| Crystal | Symmetry | System | Method | Remark | Result | experiment |
|---|---|---|---|---|---|---|
| CdTc2O8 | P-3m1 | - | r²SCAN | - | magnetic moment 0.0 μ_B/atom | - |
| RbScOF2 | P4/mmm, No. 123 | - | r²SCAN | without LO-TO splitting | maximum zone-center phonon frequency (no LO-TO splitting) 411 cm^-1 | - |
| HfZrB2 | Amm2 | - | linear response in PBEsol | - | λ 0.43 | - |
| BaBi2Sb2O9 | I4/mmm | - | r²SCAN | - | crystallographic density D_x 8.19 g/cm3; E_hull (compound itself excluded from the hull) 94 meV/atom; energy of cohesion 4.36 eV atom⁻¹ | - |
| CuTeSe | P3m1, No. 156 | - | r²SCAN | - | crystallographic density D_x 7.16 g/cm3; energy of cohesion 2.91 eV atom⁻¹; electronic density of states at the Fermi level N(E_F) 0.498 per eV per atom | - |
| RbHClF | R3m, No. 160 | - | G0W0@r2SCAN | - | minimum direct gap from r²SCAN-based G₀W₀ 8.84 eV; E_g,dir − E_g (G0W0 on r2SCAN) 0.04 eV | - |
| B19 NbPt | - | - | r²SCAN | - | signed spin polarisation of the current (majority +, minority −) 0.0 %; minimum plasma frequency over all directions 3.82 eV; largest plasma energy ħω_p along any direction 5.63 eV; resistivity–MFP product 12.8 10⁻¹⁶ Ω m²; best-axis ρλ product 8.5 10⁻¹⁶ Ω m²; product of bulk resistivity and mean free path along the least favourable axis 17.5 10⁻¹⁶ Ω m² | - |
| SbOF3 | P-1, No. 2 | - | HSE06 | - | calculated direct band gap 4.42 eV | - |
| Tl2Pd3S4 | Fddd, No. 70 | temperature: 300 | Boltzmann equation in PET-MAD, on a structure that the potential relaxed and DFT didn't | - | wave-like tunneling fraction of κ_L at 300 K from the Boltzmann transport equation with a machine learning potential 11 %; τ_4ph⁻¹/τ_tot⁻¹ for heat-carrying phonons at T = 300 K (machine-learned potential, Boltzmann equation) 21 %; phonon mean free path at which the normalized cumulative κ_L reaches 0.5 (BTE with an MLFF, T = 300 K) 5.9 nm | - |
| SrAg4Sb2 | R-3m, No. 166 | - | HSE06 with spin-orbit coupling | - | bandgap calculated using HSE06 with SOC 0.00 eV; E_inv (HSE06, negative for inverted bands) 0.03 eV; topological gap (HSE06) 0.00 eV | - |
| SnSe | P2_13, No. 198 | - | r²SCAN | - | formation energy from the elements -0.4 eV atom⁻¹ | SnSe (Pnma): formation enthalpy -21.7 kcal/mol (298 K, hot-zone calorimetry) |
| NbAs2S2 | P3m1, No. 156 | - | r2SCAN+D3 | - | largest atomic magnetic moment 0.22 μ_B; saturation magnetization 0.05 T; absolute DOS spin polarization at E_F 55 %; energetic preference for ferromagnetism over the lowest-lying alternative ordering 1 meV per magnetic atom | - |
| Rb2PtS2 | Immm, No. 71 | - | the Bethe-Salpeter equation (on r2SCAN's bands) | - | BSE binding energy of the lowest singlet exciton 0.913 eV | - |
| NbMoTe2I2 | Imm2, No. 44 | - | r2SCAN+rVV10 | - | magnetic moment 0.0 μ_B/atom | - |
| K2SrIr | P-3m1, No. 164 | - | r²SCAN | - | formation energy from the elements -0.1 eV atom⁻¹ | - |
| KAu(SO4)2 | C2/c, No. 15 | - | r2SCAN+rVV10 | - | magnetic moment 0.0 μ_B/atom | - |
| FeSiSe | Pmn2_1, No. 31 | - | r²SCAN | - | high-frequency relative permittivity 20.71; lowest optical phonon frequency 150 cm^-1; highest phonon frequency at Γ with the non-analytical term correction 472 cm^-1; refractive index for light polarised along the slowest principal axis 4.76; ⟨Z*⟩(Fe) -5.46 e | - |
| CsSnI3 | Pm-3m | temperature: 300 | PET-OMAD, anharmonic (SCPH), static frequency at 300 K (on a structure that the potential relaxed and DFT didn't) | - | static frequency of the lowest Γ-point optical phonon at 300 K from SCPH with a machine-learned potential 23 cm^-1 | - |
| La2CuGe6 | Amm2, No. 38 | - | r²SCAN | - | root-mean-square band velocity at E_F 6.24 10⁵ m/s; ω_p,mid/ω_p,min 1.7 | - |
| LiNiH | P4/mmm, No. 123 | - | r²SCAN | - | crystallographic density D_x 4.56 g/cm3; energy of cohesion 2.94 eV atom⁻¹; electronic density of states at the Fermi level N(E_F) 0.333 per eV per atom | - |
| HgF | I4/mmm, No. 139 | - | HSE06+D3 | - | magnetic moment 0.0 μ_B/atom | - |
| InAlSiO4 | P21/c | - | r2SCANh | - | calculated E_gap 3.1 eV | - |
| Ba5O4(O2) | Cm, No. 8 | - | r²SCAN | - | volume 20 Å³ per atom | - |
| alpha-BaHf(PO4)2 | - | - | r²SCAN | - | ε(0) 12 | - |
| Li3Au2I5 | C222 | - | r2SCAN+rVV10 | - | volume 33 Å³ per atom | - |
| PtInTe | F-43m | wavelength: 633, thickness: 10 | PBEsol, for the best-conducting or the mean polarisation | - | lowest plasmon energy for the electric field along the most conductive direction or averaged over directions 1.00 eV | - |
| RbLiPb2Te3 | P-6m2 | - | r2SCAN+rVV10 | - | formation energy from the elements -0.8 eV atom⁻¹ | - |
| NaScTi2O6 | P21/m | - | HSE06 | - | ε(0) 107 | - |
| AsPSe3 | P3 | - | r2SCAN+rVV10 | - | calculated E_P at the smallest direct gap 0.44 eV | - |
| CsPb2BiS4 | R-3m | no spin | r2SCAN+rVV10 | - | formation energy from the elements -0.8 eV atom⁻¹ | - |
| Li2ZnMo2N4 | P6_3mc, No. 186 | - | PBEsol | - | formation energy from the elements -0.6 eV atom⁻¹ | - |
| NaSiAs | P6_3mc, No. 186 | - | r²SCAN | - | volume 22 Å³ per atom | - |